Simulation summary

| crystal | symmetry | system | theory | remark | isotropic ¹⁷⁷Hf hyperfine coupling a [MHz] | axial ¹⁷⁷Hf hyperfine coupling b (A∥ = a + 2b) [MHz] |
|---|---|---|---|---|---|---|
| monoclinic hafnium oxide | P2₁/c | pair made of an oxygen vacancy defect and tungsten on the hafnium site, charge 0, spin 1, on the O site with 4 Hf at a mean 2.20 Å, about C1 symmetry, nucleus: Hf with 7 O at 2.04 to 2.25 Å, 3.4 Å from the atom with the most spin | HSE06 | hardly checked against measurements for such a metal; the isotropic part lacks core polarization | 11.5 | 0.32 |